Formula  Space group  Case  Functional  Theoretical smallest direct gap [eV]
cesium dichloroiodide (CsICl$_{2}$)  #166  shear strain of +3% between the [0001] and [1$\bar{1}$00] directions  WC  2.461